Calculated properties

[r²SCAN+U] La3CoO7 [Cmcm]: magnetic polarization J = 0.16 T, Fermi-level spin polarization = 1 %
[r²SCAN+U] Cr2InNa3O6 [C2/m]: magnetic polarization J = 0.53 T